the gas-phase dissociative ionization e⁻ + CuCl(thf) → Cu(thf) + Cl⁺ + 2 e⁻, thf: tetrahydrofuran
functional: CCSD(T)//ωB97X-D3(BJ)
remark: not checked against measurements
thermochemical threshold energy at 0 K: 17.88 eV